Calculations on an As atom (bonded to 1 H at 1.52 Å, 1 Ga at 2.45 Å and 2 In at 2.60 to 2.61 Å; bonded to the added H; 9.4 Å into the In0.5Ga0.5As from the other interface) at As on Ga's site with added H (charge +1; 8.8 Å into the In0.5Ga0.5As from the interface) in a stack of Al2O3 on As-terminated In0.5Ga0.5As(001) with PBEsol ΔSCF on HSE06 geometries (remark: atoms' shifts narrowly missed their lab check; one small model of the interface; the alloy is an ordered stand-in) yield an As 3d CLS vs. the same atom with the defect absent of 0.03 eV, an As 3d ΔBE, initial-state part (with defect minus without, same atom) of -0.08 eV and a final-state relaxation contribution to the As 3d BE shift vs. the same atom with no defect of 0.11 eV.